With ωB97M-V/C-PCM//B3LYP-D4, we obtain for the aqueous oxidation of the Si-C bond of SiF3-CH3 (a cluster model of a low-k organosilicate) by H2SO5 (3 further explicit waters, etchant at 1 mol/L, its parts already together, multistep oxidation) (remark: this method missed its lab check; the change with temperature is unreliable; B3LYP-D4 and ωB97M-V disagree, so the saddle may be misplaced; probably too high, as this functional overestimates saddles with a long O-O bond) a per-bond log10 TST rate (rate in s⁻¹) for 1 M preassociated etchant at T = 80 °C of -15.4 and a per-bond log10 TST rate (rate in s⁻¹) for 1 M preassociated etchant at T = 130 °C of -13.1.